## monoclinic Fe₂O₃Pb (P2₁/m)
PBE+U results
cell volume per atom: 17.3 Å3/atom